Simulation summary

MgO (Fm3̄m), primary Mg recoil, 184-atom simulation box at 0 K, 6 bonded O neighbours, impulse along [-1 -0.88 -0.23] at 42° to the direction towards one of them, Mg atom 2.9 Å forward along the recoil axis and 0.6 Å off it; r²SCAN molecular dynamics; maximum displacement of the primary knock-on atom after a recoil of 35.7 eV: 2.41 Å; maximum displacement of the primary knock-on atom after a recoil of 42.8 eV: 2.55 Å; maximum displacement of the primary knock-on atom after a recoil of 51.4 eV: 2.89 Å; maximum displacement of the primary knock-on atom after a recoil of 61.6 eV: 3.13 Å; maximum displacement of the primary knock-on atom after a recoil of 67.5 eV: 3.24 Å; maximum displacement of the primary knock-on atom after a recoil of 74 eV: 3.38 Å
HBr on clean InAs(110), undissociated, 0.64 molecules/nm²; rev-vdW-DF2//r²SCAN+rVV10 (remark: the same calculation in r2SCAN+rVV10 missed its lab check; at best metastable, as a reacted form is lower in r2SCAN+rVV10); adsorption energy (negative if bound): -0.31 eV